First-principles data

compound & symmetry & system & functional & remark & result \\
\hline
ferroelectric LiTaO3 & R3c & Ca on Li's site, with the pure elements as reservoirs & rev-vdW-DF2 with HSE06 band edges & not checked against measurements & formation energy with Fermi level in mid gap -2.11 eV; most stable charge with Fermi level in mid gap 1 e \\
magnesium aluminium oxide spinel & Fd-3m, #227 & substitutional Pd impurity at the Mg site, with the pure elements as reservoirs & rev-vdW-DF2 with HSE06 band edges & not checked against measurements & formation energy with Fermi level in mid gap 7.67 eV; most stable charge with Fermi level in mid gap 0.00 e \\
BiSbTe3 & P2/m, #10 & substitutional Nb impurity at the Sb site, an ordered alloy, with the pure elements as reservoirs & HSE06 hybrid DFT & an unsure finite-size correction; a hybrid suits this metal reservoir poorly; not checked against measurements & formation energy with Fermi level in mid gap -0.35 eV; most stable charge with Fermi level in mid gap 0.00 e; formation energy with Fermi level at valence band top (charge +2) -0.72 eV; formation energy with Fermi level at valence band top (charge +1) -0.61 eV; formation energy with Fermi level at valence band top (charge 0) -0.35 eV; formation energy with Fermi level at valence band top (charge -1) 0.20 eV \\
HfZrO4 & P-1 & Ce on Hf's site, an ordered alloy, with the pure elements as reservoirs & rev-vdW-DF2 with HSE06 band edges & not checked against measurements & formation energy with Fermi level in mid gap 1.09 eV; most stable charge with Fermi level in mid gap 0.00 e \\
rhombohedral yttrium oxide fluoride & R-3m, #166 & substitutional Li impurity at the Y site, with the pure elements as reservoirs & r2SCAN with HSE06 band edges & not checked against measurements & formation energy with Fermi level in mid gap 6.02 eV; most stable charge with Fermi level in mid gap -2 e \\
InAl3P4 & P-43m & Hf on Al's site, an ordered alloy, with the pure elements as reservoirs & HSE06 hybrid DFT & a hybrid suits this metal reservoir poorly; not checked against measurements & formation energy with Fermi level in mid gap 0.59 eV; most stable charge with Fermi level in mid gap 1 e; formation energy with Fermi level at valence band top (charge +1) -0.61 eV; formation energy with Fermi level at valence band top (charge 0) 1.33 eV \\
AlSb & F-43m & I on Sb's site, with the pure elements as reservoirs & HSE06 hybrid DFT & not checked against measurements & formation energy with Fermi level in mid gap 1.83 eV; most stable charge with Fermi level in mid gap 2 e; formation energy with Fermi level at valence band top (charge +2) 0.07 eV; formation energy with Fermi level at valence band top (charge 0) 2.46 eV; formation energy with Fermi level at valence band top (charge -2) 5.96 eV \\
galena (PbS) & Fm-3m & Te on S's site, with the pure elements as reservoirs & HSE06 hybrid DFT & not checked against measurements & formation energy with Fermi level in mid gap 0.67 eV; most stable charge with Fermi level in mid gap 0.00 e; formation energy with Fermi level at valence band top (charge 0) 0.67 eV \\
2H-molybdenum(IV) selenide & - & substitutional Ni impurity at the Mo site, with the pure elements as reservoirs & rev-vdW-DF2 with HSE06 band edges & not checked against measurements & formation energy with Fermi level in mid gap 3.64 eV; most stable charge with Fermi level in mid gap -1 e \\
rhombohedral barium titanium oxide & R3m, #160 & substitutional Li impurity at the Ti site, with the pure elements as reservoirs & HSE06 hybrid DFT & a hybrid suits this metal reservoir poorly; not checked against measurements & formation energy with Fermi level in mid gap 6.24 eV; most stable charge with Fermi level in mid gap -3 e; formation energy with Fermi level at valence band top (charge -3) 12.48 eV \\
2H-molybdenum(IV) telluride & - & H interstitial defect, with the pure elements as reservoirs & HSE06 hybrid DFT & not checked against measurements & formation energy with Fermi level in mid gap 0.49 eV; most stable charge with Fermi level in mid gap 1 e; formation energy with Fermi level at valence band top (charge +1) -0.11 eV; formation energy with Fermi level at valence band top (charge 0) 0.64 eV \\
ordered Ga0.25Al0.75P & P-43m, #215 & substitutional Ru impurity at the Al site, an ordered alloy, with the pure elements as reservoirs & rev-vdW-DF2 with HSE06 band edges & not checked against measurements & formation energy with Fermi level in mid gap 2.71 eV; most stable charge with Fermi level in mid gap 1 e \\
t-tellurium & - & Pd interstitial defect, with the pure elements as reservoirs & r2SCAN+rVV10 with HSE06 band edges & an unsure finite-size correction; a lower state may be missing; not checked against measurements & formation energy with Fermi level in mid gap 0.26 eV; most stable charge with Fermi level in mid gap 0.00 e \\
rock salt lead monoselenide & - & substitutional P impurity at the Se site, with the pure elements as reservoirs & rev-vdW-DF2 with HSE06 band edges & not checked against measurements & formation energy with Fermi level in mid gap 1.35 eV; most stable charge with Fermi level in mid gap -1 e \\
ordered Mg0.125Zn0.875Se & F-43m, #216 & substitutional P impurity at the Se site, an ordered alloy, on the 16e site with 3 Zn + 1 Mg neighbours at a mean 2.47 Å, with the pure elements as reservoirs & r2SCAN with HSE06 band edges & not checked against measurements & formation energy with Fermi level in mid gap 1.90 eV; most stable charge with Fermi level in mid gap -1 e \\
alpha-gallia & R-3c, #167 & substitutional Ca impurity at the Ga site, with the pure elements as reservoirs & rev-vdW-DF2 with HSE06 band edges & not checked against measurements & formation energy with Fermi level in mid gap -0.33 eV; most stable charge with Fermi level in mid gap -1 e \\